Computed values

| Formula | System | Method | Remark | Scandium dissolution energy (bixbyite Sc2O3 in, monoclinic ZrO2 out) [eV per Sc] | Dopant-induced shift in the vacuum-level step ΔE_vac (dopant side minus far side) [eV] |
|---|---|---|---|---|---|
| unsupported (-111) nanosheet comprising 6 cationic layers of m-ZrO2 (P21/c) | Sc-doped in the first subsurface cation layer, 2 Sc on Zr sites and 1 oxygen vacancy per 44 Å², unpassivated | r2SCAN+rVV10 | not checked against measurements; includes a move of the O vacancy to the surface | 0.435 | -0.63 |